Calculated properties

compound	theory	log₁₀ of the hole density in cm⁻³	acceptor ionization energy [eV]	log10 of the solubility limit in cm⁻³	supersaturation expressed as a chemical potential difference [eV]
MoSe2:Nb (N_Nb = 10^20.7 cm⁻³, T_growth = 800 °C, anion share = 0.7)	VASP (PBEsol)	20.70	0.0840	20.97	-0.165
MoS2:Nb (N_Nb = 10^20.5 cm⁻³, T_growth = 1100 °C, anion share = 0.85)	our DFT code (r2SCAN)	20.50	0.0980	20.89	-0.293